{"compound": "In4Al2NSb3As2", "space_group": "Pm, no. 6", "method": "HSE06 hybrid DFT", "ΔE_mix vs. Pm In4Al2NSb5 and Pm In4Al2NAs5 [meV per atom]": 1.155}